DFT results

formula	space group	case	functional	remark	result
NiScC2	-	(100)-oriented film, about 8 Å thick	HISS	-	DOS within ~0.2 eV of E_F 0.255 states/eV per atom
ZrO2	P42/nmc	Ag substituting for Zr, 6.25% Ag	DFT (r2SCAN)	-	total spin magnetic moment of the cell 0.999 μB; maximum atom-resolved spin moment 0.298 μB
Mo3Nb2	P4/mmm, no. 123	-	DFT (r2SCAN)	-	lattice parameter a 3.204 angstrom; c lattice constant 16.06 angstrom; calculated density 9.541 g cm⁻³; avg. NN distance r_NN 2.768 angstrom; closest atom–atom distance 2.744 angstrom
Ni6CoFe	Fm-3m, no. 225	-	GAM	-	volume 11 Å³ per atom
Zn2AgMg5	Fmmm, no. 69	-	DFT (r2SCAN)	-	lattice parameter a 9.976 angstrom; cell parameter along the b axis 9.976 angstrom; c lattice constant 12.46 angstrom
ScZrSi	P4/nmm	-	DFT (r2SCAN)	-	formation enthalpy -0.7 eV per atom
ScSeS(001) slab	C2/m, no. 12	15.1 Å film	hybrid DFT (HSE06)	-	calculated electronic band gap 1.6 eV
Zn2PN3	Cmc21, no. 36	Co-for-P substitution, 1 in 6	optPBE-vdW	doubtful: it includes the strain energy of another functional's geometry	substitution energy E_sub 4.3 eV
Rh3Mg2Si	Cmmm, no. 65	neutral Mg vacancy defect (next to 4 Mg, 8 Rh and 2 Si), 36-atom cell, from the pure elements	hybrid DFT (HSE06)	doubtful: it includes the strain energy of another functional's geometry	ΔE_f 3.3 eV
HgGd	-	(110)-oriented film, about 13 Å thick, with La for the outermost Gd	DFT (r2SCAN)	-	total magnetic moment per atom 2.4 Bohr magnetons per atom
Ca3AuIn3Ge2	P-62m	(10-10) surface, 19.0 Å film	vdW-DF2	-	calculated electronic band gap 0.0 eV
W5V2(001) slab	C2/m, no. 12	6.9 Å film	DFT (r2SCAN)	-	WF 3.9 eV
ordered NiSe0.5S1.5	P-3m1, no. 164	-	DFT (r2SCAN)	-	DOS within ~0.4 eV of E_F 0.395 states/eV per atom
ZnNiHf2N(100) slab	P4/nmm, no. 129	13.6 Å film	MACE-MPA-0 (machine-learned potential)	-	surface formation energy 1.4 J m⁻²
Sc4Pd2CuIn	R-3m	neutral In-on-Pd antisite, 32-atom cell	PBEsol+DMFT	-	largest persistent d-electron local moment in the paramagnet 0.029 μB; maximum instantaneous local moment of a d shell 0.769 μB
LaTeO4F	C2/m, no. 12	-	DFT (r2SCAN)	-	calculated minimum vertical band gap 3.766 eV